Simulation summary

cubic ordered In₀.₂₅Al₀.₇₅P in No. 215, rhodium replacing aluminum (Rh_Al), alloy with ordered site occupancies | r2SCAN meta-GGA | Bader charge of the Rh atom (defect charge +2): 0.03 e | Bader charge of the Rh atom (defect charge +1): 0.05 e